PBEsol predicts that the (001) surface of Ni in Fm-3m (8.7 Å film) has an electronic density of states near the Fermi level (within about 0.2 eV) of 1.692 states/eV per atom, a near-E_F spin polarization of -78.94 % and a largest local spin magnetic moment μ_spin of 0.725 Bohr magnetons. LDA gives a neutral H interstitial in GaP in R-3m (28-atom cell, Ga-rich) a defect formation energy of 1.13 eV. PBEsol gives a (100)-oriented monoclinic InGaO3 surface (6.3 Å film) an ionization potential (IP) of 6.83 eV. LDA predicts that a (001)-oriented TiGe2O6 surface in C2 (11.6 Å film) (remark: doubtful: it includes the strain energy of another functional's geometry) has a surface energy σ of 0.78 J m-2. PBE predicts that a nitrogen dopant on an oxygen site in nickel carbonate in R-3c (16.7% N) (remark: not the ground state) has a cell spin magnetic moment of 3 Bohr magnetons and a largest local spin magnetic moment μ_spin of 1.289 Bohr magnetons. PBEsol gives Zn2GeSiN4 in Pc a cell length a of 5.109 Å, a lattice parameter b of 6.330 Å and a c lattice constant of 5.338 Å. LDA gives YBiV2O8 in I-4m2 (remark: doubtful: it includes the strain energy of another functional's geometry) a mixing enthalpy with respect to I41/amd BiVO4 and I41/amd YVO4 of 6.223 meV per atom. PBE gives a neutral vacant yttrium site in yttrium orthoaluminate in Imma (40-atom cell, from the pure elements) (remark: doubtful: it includes the strain energy of another functional's geometry) a defect formation energy of 12.18 eV. PBEsol gives GeSiC in P3m1 a cell volume per atom of 13.8 Å³/atom. PBEsol predicts that a neutral oxygen interstitial defect in Na2AuSn in F-43m (32-atom cell, from the pure elements) has a defect formation energy of -1.74 eV. RPBE gives a tin dopant on an arsenic site in In4AlGaP4As2 in P2 (1 in 4) (remark: doubtful) a cell spin magnetic moment of 0.312 Bohr magnetons and a largest local spin magnetic moment μ_spin of 0.050 Bohr magnetons. PBE gives a (001)-oriented MnP-type platinum silicide surface (9.0 Å film) a mean NN distance of 2.414 Å, a film thickness t from the outermost nuclear positions of 8.046 Å and a separation of the closest pair of atoms of 2.381 Å.